{"compound": "antipolar orthorhombic (Pbca) ZrO2 with Nd on 6.25% of the cation sites and compensating vacancies on 1.56% of the O sites", "system": "clamped to the polar phase's (111) plane at +2% biaxial strain, in its own lowest orientation, one quasi-random Zr30Nd2O63 cell", "method": "r²SCAN+rVV10", "volume per cation [Å^3]": 34.97, "mean in-plane stress (tensile positive) [GPa]": 6.4}
{"compound": "polar orthorhombic (Pca21) ZrO₂ with V on 3.12% of the cation sites and N on 1.56% of the anion sites", "system": "fully relaxed, one Zr₃₁VO₆₃N SQS, lowest unconstrained polarization switching pathway found for 32 f.u.", "method": "r²SCAN+rVV10", "volume per cation site at the transition state [Å^3]": 33.93, "computed band gap (at the transition state) [eV]": 2.67}
{"compound": "polar orthorhombic (Pca21) Hf0.5Zr0.5O2 with Ge on 6.25% of the cation sites and Ti on 6.25% of the cation sites", "system": "stress-free, one quasi-random Hf14Zr14Ge2Ti2O64 cell, lowest unconstrained path found for polarization reversal in 32 formula units", "method": "r²SCAN+rVV10", "remark": "the saddle is unconfirmed", "volume per cation site at the transition state [Å^3]": 33.48, "computed band gap (at the transition state) [eV]": 3.53}
{"compound": "tetragonal (P42/nmc) Hf0.5Zr0.5O2 with Al on 6.25% of the cation sites and Ta on 6.25% of the cation sites", "system": "clamped to the polar phase's (001) plane at 0% biaxial strain, in its own lowest orientation, one quasi-random Hf14Zr14Al2Ta2O64 cell", "method": "r²SCAN+rVV10", "remark": "the tetragonal cell is distorted, and is tetragonal only on average", "volume per cation [Å^3]": 33.12, "mean in-plane stress (tensile positive) [GPa]": -1.6}